DFT results

With r²SCAN on r²SCAN+rVV10 geometries, we obtain for a Cl atom (bonded to Cl, and to Hf of the surface) of intact adsorbed Cl2 on clean monoclinic HfO2(-111) surface (θ = 0.76 nm⁻²) (remark: at best metastable, as a reacted form is lower; less sure, as electrons probably drifted into a level that the hole pulls down) a Bader charge of Cl (with the core hole, counting its charge) of 0.28 e and an adsorbate's gain of Bader electrons with the core hole (which overstates the charge transfer) of 0.55.

Calculations on the band of the antisymmetric Ge-H stretch of GeH2 bonded to two Ge (mixed with the antisymmetric Ge-H stretch of GeH2 bonded to Ge; one mode per cell) at the reacting site after the step Ge2H6(g) → Ge2H5* + H* (at the two atoms of one dimer (bare Si and bare Ge)) on bare silicon (001) surface with a 2×1 reconstruction (supercell cross-section 2.4 nm²) with rev-vdW-DF2 (remark: the product may have lower forms) yield a mean length of the stretching bonds of 1.544 Å.

With r2SCAN, we obtain for interstitial Mo in zinc-blende GaAs (space group F-43m) (net spin 1 μB at charge +1 and 0 μB at charge 0) (remark: this method missed its lab check) a transition level above valence band (+1/0) of 0.63 eV and a transition level below conduction band (+1/0) of 0.33 eV.

With r2SCAN, we obtain for Re_Ti in Ti2N (space group P42/mnm) (element-rich limits at μi = μi(pure element) or where a vacancy formation energy reaches zero, other compounds neglected) (remark: not checked against measurements) a solution energy (Ti-rich, Re from bulk Re) of 1.84 eV and a solution energy (N-rich, Re from bulk Re) of -0.36 eV.

Calculations on an O atom (bonded to 1 In, 1 Ga and 1 Zn; to 2 In, 1 Ga and 1 Zn without the defect; 2.65 Å from the defect) at an O vacancy holding two H (charge +2; as one H on metal and a hydroxyl; the missing O was bonded to 4 In; nearest metals In at 2.2 Å, In at 2.2 Å, In at 2.5 Å, Zn at 3.0 Å and In at 3.1 Å) in amorphous In-Ga-Zn-O (In:Ga:Zn = 2:1:3) with r2SCAN (remark: not checked against measurements; a learned potential made the glass; includes a lasting rearrangement of the glass; without the cell's charged background, about 0.2 eV higher per unit of positive charge; with the core hole its sign may differ) yield an initial-state O 1s binding-energy shift (relative to its element's mean in the defect-free film) of 0.00 eV and an initial-state O 1s binding-energy shift (relative to the same atom without the defect) of 0.04 eV.

Calculations on the (Va_N–Zn_Al) defect complex in wurtzite AlN (charge -1, spin 1/2, about Cs symmetry, nucleus: Al with 4 N at 1.87 to 1.89 Å, 3.05 Å from the atom with the most spin) with PBEsol on HSE06 geometries (remark: the isotropic part lacks core polarization) yield an isotropic ²⁷Al hyperfine coupling a of 17.7 MHz and an axial ²⁷Al hyperfine coupling b (A∥ = a + 2b) of 1.29 MHz.

Calculations on a single Pt adatom on θ-TaN(0001) where NH fills every position of the next N with rev-vdW-DF2 (remark: an idealized termination) yield a distance to the nearest N atom (at its lowest site) of 1.98 Å, a height above the clean surface's outermost atom (at its lowest site) of 1.03 Å, a Bader charge (at its lowest site) of -0.23 e and a magnitude of its Hirshfeld spin moment (at its lowest site) of 0.00 μB.

With r²SCAN on HSE06 geometries, we obtain for the (Y_Hf–Al_Hf) defect complex in ordered Hf0.5Zr0.5O2 (space group Pc) (polar orthorhombic phase, Hf and Zr in alternate (001) planes, charge -1, spin 1/2, about C1 symmetry, nucleus: O with 1 Al at 1.90 Å, 1 Zr at 2.33 Å and 1 Y at 2.56 Å, with the most spin) (remark: this charge is never the stable one) a quadrupole coupling eQVzz/h of ¹⁷O of -10.5 MHz and a net spin on the atom (in its Voronoi cell) of 0.664 electrons.

Calculations on (10-10) cleavage with B replacing Ga atoms at the fracture plane in GaN (space group P63mc) (WZ phase, B coverage of the plane 1.51 nm⁻² = 1 per 4 primitive surface cells, cell charge q = 0, interlayer distance at the cut 1.84 Å, both surfaces Ga–N terminated) with PBEsol on rescaled r²SCAN geometries (remark: not checked against measurements) yield a change in the relaxed work of separation per B atom (its segregation energy from the crystal to the new surface, negative if it embrittles) of -1.59 eV, a relative change in the relaxed work of separation (from the pure crystal's) of -10.8 % and a relaxed work of separation (both faces together) of 3.16 J/m².

Calculations on an ordered monolayer of the sulfonic acid C12H26O3S (R-SO3H → RSO3* + H*, R = dodecyl, H* on a surface anion) on bare hexagonal La2O3(0001) with optB88-vdW on rev-vdW-DF2 geometries (remark: this kind of calculation missed its lab check; at one density or more, includes a rearrangement of the surface) yield a packing density with the lowest energy per molecule (out of 2.99, 3.74 and 4.99) of 3.74 molecules/nm².

With optB88-vdW//rev-vdW-DF2, we obtain for Rh(hfac)(CO)2 adsorbed on Rh(111) precovered with 0.6 hfac per nm² (1.57 nm² cell, hfac: hexafluoroacetylacetonate) (remark: the same calculation in rev-vdW-DF2 missed its lab check on clean surfaces) an adsorption energy (negative if bound) of -3.34 eV and a change in adsorption energy from the clean surface (positive if weaker) of 0.07 eV.

With r2SCAN, we obtain for a free-standing [0001] nanowire (d = 0.44 nm) of Ti (space group P63/mmc) (4 atoms/cell, 300 K, I ∥ wire axis) (remark: not checked against measurements; a lower magnetic state may have been missed; magnetic here, unlike the bulk, perhaps spuriously; another spin state competes) a ballistic conductance (Fermi level shifted by -0.2 eV) of 1.33 G₀, a ballistic conductance (Fermi level shifted by -0.1 eV) of 1.50 G₀, a ballistic conductance (Fermi level shifted by +0.1 eV) of 2.44 G₀ and a ballistic conductance (Fermi level shifted by +0.2 eV) of 1.78 G₀.

With RPBE//rev-vdW-DF2, we obtain for HCOOH* → CHOH* + O* on acac-precovered Mo(110) (2.3 acac/nm²) (1.75 nm² cell, acac: acetylacetonate) (remark: the layer has a lower arrangement that the search missed; the top lies below the separated reactants or products) a reverse activation barrier from the separately adsorbed products of 1.45 eV.

With r2SCAN, we obtain for Al3Ni (space group Pnma) (Fe3C-type structure (c < a < b), uniaxial tension along [001]) a transverse strain (along [100], at 1% tensile strain) of -0.3 %, a transverse strain (along [100], at 2.5% tensile strain) of -0.7 %, a transverse strain (along [100], at 5% tensile strain) of -1.4 %, a transverse strain (along [100], at 7.5% tensile strain) of -1.9 %, a transverse strain (along [100], at 10% tensile strain) of -2.5 % and a transverse strain (along [100], at 12.5% tensile strain) of -3.2 %.

Calculations on an O atom (bonded to 3 In and 1 Ga; 2.81 Å from the defect) at an O vacancy holding one H (charge -1; as H on metal; the missing O was bonded to 2 In and 1 Ga; nearest metals Ga at 1.6 Å, In at 1.6 Å, In at 2.8 Å, Ga at 3.2 Å and Zn at 3.5 Å) in amorphous In-Ga-Zn-O (In:Ga:Zn = 2:1:2) with HSE06 on r²SCAN geometries (remark: such values missed their lab check; a learned potential made the glass; it may ionize in a larger cell; metals trap two of the electrons, and in HSE06 such forms are almost never as stable as charge +1) yield a quadrupole coupling C_Q of ¹⁷O of 1.87 MHz.

With r²SCAN+rVV10, we obtain for the band of the Si-O stretch of O bonded to Hf and Si (mixed with the Si-O stretch of OH bonded to Si; antisymmetric Hf-O stretch of O bonded to Hf and Si; the lower in wavenumber of 2 such; one mode per cell) at the reacting site after the step O-H* + O-HfCl3* → (O)2HfCl2* + HCl (earlier: HfCl4 binds at O-H and loses Cl as HCl) on SiO2 (amorphous, surface OH: 4.1 nm⁻²) (supercell cross-section 1.5 nm²) (remark: such values missed their lab check in r2SCAN+rVV10; one small patch, and a learned potential made the glass; the product may have lower forms) a harmonic wavenumber of 987 cm-1.